Computed values

At the r2SCAN level, a (110) slab of A15 Mo3Ge (Pm-3n) shows a WF of 4.6 eV.
At the r2SCAN level, a (010) slab of Fe4 Mn1 (Fmmm) shows a WF of 4.5 eV.
At the r2SCAN level, a (01-12) slab of In3 Na2 Zn1 (R-3m) shows a WF of 3.5 eV.
At the r²SCAN+rVV10 level, the (111) surface of Zr3HgO (Pm-3m) shows a WF of 4.2 eV.
At the r2SCAN level, a (021) slab of C49-titanium disilicide shows a WF of 4.8 eV. In the lab, TiSi2 (Fddd) shows a work function of 4 eV.
At the r2SCAN level, the (310) surface of Hf2NbSi2 (P4/mbm) shows a WF of 4.2 eV.
At the r2SCAN level, a (110) slab of Co25 Ti4 (I-43m) shows a WF of 4.4 eV.
At the r2SCAN level, the (11-22) surface of TmRh6Si4 (P-6m2) shows a WF of 4.3 eV.
According to r²SCAN+rVV10, a (021) slab of La2 Tc2 U1 (C2/c) has a WF of 3.3 eV.
According to r2SCAN, the (010) surface of Sc7Ru2Te2 (Imm2) has a WF of 3.9 eV.
At the r2SCAN level, a (332) slab of tetragonal dimanganese boride (I4/mcm) shows a WF of 4.5 eV.
According to r2SCAN, the (10-10) surface of Sc2RuZn3 (P63/mmc) has a WF of 3.4 eV.
According to r2SCAN, a (130) slab of Ba4 La1 O5 (I4/m) has a WF of 2.7 eV.
At the r2SCAN level, the (10-13) surface of ZrNi3Ga2 (P63/mmc) shows a WF of 4.1 eV.
At the r2SCAN level, a (20-1) slab of Au4 Ga2 Na1 (P21/c) shows a WF of 4.1 eV.
According to r²SCAN+rVV10, a (103) slab of Ca1 Ge2 Zn2 (I4/mmm) has a WF of 4.1 eV.